Calculated properties

[PBE0] monoclinic GeO32Sr23Zr4 in #8: formation enthalpy = -2.93 eV per atom
[r²SCAN+U] rhombohedral cerium neodymium aluminum oxide (CeNdAl2O6) in #155 (remark: 4f levels left out): theoretical electronic band gap = 1.94 eV
[r²SCAN+rVV10] hexagonal Cl2H6Li3O6Sb in #186: mass density = 2.85 g/cc, ΔE vs. competing phases = 38 meV atom⁻¹, cohesive energy E_c = 3.81 eV per atom
[r²SCAN] orthorhombic intermetallic Zr4Mn3Fe3Ni2 in #38: shear modulus = 79 GPa, Young modulus = 196 GPa
[r²SCAN+rVV10] tetragonal AlHg4Rb8Si2Te16V in #111: formation enthalpy = -0.68 eV per atom
[r²SCAN] tetragonal zinc beryllium oxide (ZnBe3O4) in #121: average volume per atom = 8.0 Å^3/atom
[r²SCAN] monoclinic lithium copper gallium selenide (Li4CuGaSe4) in #11: high-frequency dielectric constant ε_∞ (r2SCAN) = 5.85
[HSE06 with spin-orbit coupling where it matters, averaged at 300 K, over all directions] orthorhombic ordered CsRbBa0.5Sr0.5ThO4 in #28, carriers: holes: direction-averaged hole mass from HSE06 = 4.01 mₑ
[r²SCAN] Cu2CdSiSe4 in I-42m: average volume per atom = 22.4 Å^3/atom
[r²SCAN] KW7Si6N18 in C2/m: average volume per atom = 11.6 Å^3/atom
[r²SCAN] hexagonal sodium yttrium aluminum carbide (NaY2Al7C7) in #194, He_i: E_b of one added He atom = -1.12 eV, relaxation volume of one He interstitial = 7.5 Å^3, net cell magnetic moment change ΔM for one added He atom = 0.00 μB
[r²SCAN] monoclinic N2O3Si3 in #9: magnetization M = 0.00 μ_B/atom
[r²SCAN+rVV10] Sc4BiAs3 in Pm-3m: mass density = 5.79 g/cc, ΔE vs. competing phases = 88 meV atom⁻¹, cohesive energy E_c = 4.91 eV per atom, density of states at the Fermi level = 0.12 per eV per atom
[r²SCAN] CrSi2-type tantalum digermanide: K_0 = 164 GPa
[r²SCAN+rVV10] tetragonal KMgNaSe4Sn in #112: mass density = 4.17 g/cc, ΔE vs. competing phases = 25 meV atom⁻¹, cohesive energy E_c = 3.38 eV per atom
[r²SCAN+rVV10] monoclinic bismuth manganese sulfide (Bi2MnS4) in #12: average volume per atom = 23.3 Å^3/atom
[r²SCAN] rhombohedral calcium tin telluride (Ca8Sn2Te9) in #166: average volume per atom = 32.5 Å^3/atom
[PBEsol] tetragonal Ge3Nb5: average volume per atom = 16.5 Å^3/atom
[r²SCAN] MgZrAs2 in I41/amd: formation enthalpy = -0.96 eV per atom
[r²SCAN] monoclinic cesium sodium lutetium oxide (CsNa2Lu7O12) in #12: theoretical electronic band gap = 4.39 eV
[r²SCAN] rhombohedral ordered Cd0.8Zn0.2O(11-20) slab in #160: VBM depth below vacuum = 5.76 eV
[r²SCAN+rVV10] rhombohedral aluminum antimonide (Al14Sb17) in #160: mass density = 4.39 g/cc, ΔE vs. competing phases = 39 meV atom⁻¹, cohesive energy E_c = 3.40 eV per atom
[r²SCAN] KNa2LaPd6B2 in R-3m: K_0 = 34 GPa
[r²SCAN+rVV10] monoclinic ordered OsAsTe0.5Se0.5(001) slab in #4 (remark: may be polar): specific surface energy = 1.55 J m-2
[r²SCAN] orthorhombic strontium yttrium scandium oxide (SrYScO4) in #62: high-frequency dielectric constant ε_∞ (r2SCAN) = 4.03
[HISS] tetragonal Ba2HHfLuO5 in #123: theoretical E_g (HISS) = 5.63 eV, theoretical smallest vertical gap relative to the band gap E_g, both from HISS = 0.00 eV
[a fit to the RPA's screening (on r²SCAN's bands)] orthorhombic bismuth aluminum oxide (BiAlO3) in #26: inverse range of the dielectric screening = 1.39 Å⁻¹
[an optimally tuned hybrid with spin-orbit coupling] monoclinic Ag2AuGa6Li3O12 in #12: theoretical electronic band gap = 2.73 eV
[HSE06] rhombohedral lanthanum silver selenide (LaAg3Se3) in #148: theoretical E_g (direct) = 1.83 eV, theoretical E_gap with SO coupling = 1.70 eV
[r²SCAN] tetragonal Ac5B10C5Ni6Rh4 in #119: magnetization M = 0.00 μ_B/atom
[r²SCAN] CsLaIr4Ge2Si2 in P4/mmm: average volume per atom = 21.4 Å^3/atom
[derived from HSE06, and from the study of self-trapping (r²SCAN+rVV10, with the carrier's self-interaction removed), with any spin-orbit correction] triclinic InK9N60Rb10 in #1: theoretical energy gap, corrected for any spin-orbit coupling, minus the depth of the self-trapped hole (STH) state measured from the VBM = 1.91 eV